Computed values

amorphous SiO2 of ordinary density, built by bond switching, one Kr atom, at one cell's bottleneck, in a ring of 7 Si and 7 O atoms, centred 2.22 Å from the nearest atom of the undisturbed glass, closest contact Kr to O 2.69 Å
functional: r2SCAN+rVV10
remark: the glass is a bond-switching model
hop distance over the barrier: 5.6 Å
maximum displacement of any glass atom between the initial and final states of the hop: 0.2 Å
hopping barrier for that one jump from its shallower minimum, using coarser settings: 1.98 eV
E_m of that single hop from its lower-energy site (coarser settings): 2.34 eV

2H-MoS2 (P63/mmc) with P on 2.08% of the S sites (7.7×10²⁰ cm⁻³), bulk layered crystal, periodic array of neutral dopants, at the undoped r2SCAN+rVV10 lattice
functional: r2SCAN on r2SCAN+rVV10 geometries
remark: the same calculation in HSE06 missed its lab check
SOC-induced change in optical effective mass (undoped host, rigid bands, same hole concentration): 0.0 %

monoclinic P21/c Hf0.5Zr0.5O2 with 6.25% cation-site Ca doping and 3.12% of O sites vacant for charge compensation, film constrained in plane to the (111) net of the polar phase, biaxially strained by 0%, own lowest-energy orientation, alloy modeled by one Hf15Zr15Ca2O62 SQS
functional: r²SCAN
remark: not checked against measurements; the monoclinic phase is strongly distorted
shortest pseudocubic lattice parameter: 5.105 Å
b_pc (a_pc ≤ b_pc ≤ c_pc): 5.191 Å
pseudocubic long-axis length: 5.417 Å

decomposition step of surface-bound cyclic CCCHCHCH to cyclic CCCCHCH plus adsorbed H on Al/Ir-terminated IrAl(110)
functional: rev-vdW-DF2
remark: this method missed its lab check
forward activation barrier from the adsorbed reactant: 1.61 eV

gallium nitride, magnesium atom occupying a gallium lattice site, spin-1/2 center with charge 0 and roughly C1 symmetry
functional: r2SCAN on HSE06 geometries
remark: may not be the lowest state of this charge; the cell is far too small for this state
total gallium spin population: -0.05 electrons
total magnesium spin population: 0.00 electrons
total nitrogen spin population: 1.04 electrons

copper (Fm-3m, No. 225), F_Cu–F_Cu defect pair, supercell with 108 lattice sites
functional: PBEsol on rescaled r2SCAN geometries
remark: the same calculation in r2SCAN missed its lab check on indium's pairs in Cu and Ag; the two sharing one site, which wasn't tried, may be lower
binding energy of the lowest-energy configuration found (positive = attractive): 0.530 eV

H/Ge(100)-(2×1) at one H per dimer atom, Ge2H6 adsorbed, surface cell area 1.28 nm², p = 10 Pa
functional: transition-state theory on HSE06-D3(BJ)//r2SCAN+rVV10
remark: not checked against measurements
log10 of the equilibrium site occupancy (fraction of sites) by the intact molecule at 250 °C, neglecting reactions: -7.0

an O vacancy in amorphous In-Ga-Zn oxide (In:Ga:Zn = 1:4:1), 174-atom sample no. 3
functional: DD-PBE0
remark: a learned potential made the glass; not checked against measurements
E_CBM − ε(+2/0), each charge state in its own ground-state site: 0.60 eV